the cobalt zinc silicide Co2ZnSi (space group P4/mmm, #123) was studied in a learned potential, on a structure that the potential relaxed and DFT didn't, where its V_MLIP (MLIP-relaxed geometry, not DFT-relaxed) equals 11.02 Å³ per atom, its energy of formation ΔEf from a machine-learned interatomic potential at the geometry optimized with that potential rather than DFT equals -0.350 eV per atom and its machine-learned force field energy above the hull of competing phases (MLFF-optimised geometry, not optimised by DFT) equals -12 meV per atom.
the Ta-W-Ni compound Ta3WNi2 (space group Fmm2, #42) was studied in a learned potential, on a structure that the potential relaxed and DFT didn't, where its V_MLIP (MLIP-relaxed geometry, not DFT-relaxed) equals 15.05 Å³ per atom, its energy of formation ΔEf from a machine-learned interatomic potential at the geometry optimized with that potential rather than DFT equals -0.139 eV per atom and its machine-learned force field energy above the hull of competing phases (MLFF-optimised geometry, not optimised by DFT) equals 73 meV per atom.